First-principles data

1. C6H4FNO in P2_1: r2SCAN+D3(BJ) energy of formation -0.15 eV per atom
2. CuNi3Pt6Ru6 in Fmm2: LDA (remark: doubtful: it includes the strain energy of another functional's geometry) energy of formation 0.10 eV per atom
3. C5Nb2Ta2V in R3m: MACE-MPA-0 (machine-learned potential) energy of formation -0.54 eV per atom
4. BaRb2S4Zn2 in C2/m: LDA (remark: doubtful: it includes the strain energy of another functional's geometry) energy of formation -1.31 eV per atom
5. Li3NbS2Se2 in Cmm2: PBEsol energy of formation -1.05 eV per atom
6. Bi2Ge3Se2Te4 in R3m: r2SCAN+rVV10 energy of formation -0.13 eV per atom
7. Ba3Pd2Zn2 in Immm: PBEsol energy of formation -0.40 eV per atom
8. CdMgPb2Sn4Te8 in Fmmm: PBEsol energy of formation -0.37 eV per atom
9. SiTaZr in I4/mmm: PET-OMAD-S (machine-learned potential) energy of formation -0.77 eV per atom
10. B5PAs2Sb2 in I-4m2: r2SCAN energy of formation 0.08 eV per atom
11. NiAgCu2Al6 in P3m1: PET-OMat-S (machine-learned potential) energy of formation -0.25 eV per atom
12. CoNi5Si3 in I-4m2: PBEsol energy of formation -0.43 eV per atom
13. Co2Si2V in I4/mmm: LAK (remark: doubtful: it includes the strain energy of another functional's geometry) energy of formation -0.10 eV per atom
14. CoPtTiZn in F-43m: PBEsol (remark: not the ground state) energy of formation -0.57 eV per atom
15. chalcopyrite As2CdSn: r2SCAN energy of formation -0.20 eV per atom [expt.: formation enthalpy = -60.7 kJ/mol]
16. AsCu3S3Se in Cm: PBEsol energy of formation -0.21 eV per atom
17. HfSiV in P4/nmm: RPA@r2SCAN energy of formation -0.70 eV per atom
18. SrMg4Ag5 in P4/mmm: N12 energy of formation -0.11 eV per atom
19. Sr4Rh3P in Pmm2: PBEsol energy of formation -0.44 eV per atom
20. CoGe2Hf in P4/nmm: vdW-DF2 energy of formation -0.26 eV per atom
21. Cu5Ta in P-62m: MACE-MPA-0 (machine-learned potential) energy of formation 0.09 eV per atom
22. BiRbSTe in R3m: r2SCAN energy of formation -0.80 eV per atom
23. Pb3Se2Sn2Te3 in C2/m: r2SCAN energy of formation -0.47 eV per atom
24. BaGa2InZn in I-4m2: HSE06 (remark: doubtful: it includes the strain energy of another functional's geometry) energy of formation -0.42 eV per atom
25. Au2CoSn2 in P3m1: PET-OMat-S (machine-learned potential) (remark: doubtful: it relaxed to a cell whose proportions differ from the given one's by over 8%) energy of formation -0.01 eV per atom
26. CaO5SrW in P1: RPA@r2SCAN energy of formation -2.83 eV per atom
27. AsB4PSb2 in Amm2: r2SCAN energy of formation 0.12 eV per atom
28. Ca2NbIrO6 in Fm-3m: SevenNet-l3i5 (machine-learned potential) energy of formation -2.17 eV per atom
29. Li2NaS2Se2Ta in Fmm2: PBEsol energy of formation -1.04 eV per atom
30. Al2OSi in I-42d: BEEF-vdW energy of formation -0.90 eV per atom
31. Co6NiRh4Ru in P-1: r2SCAN (remark: doubtful) energy of formation 0.05 eV per atom
32. Fe4TaZn in F-43m: HSE06 (remark: doubtful) energy of formation 0.08 eV per atom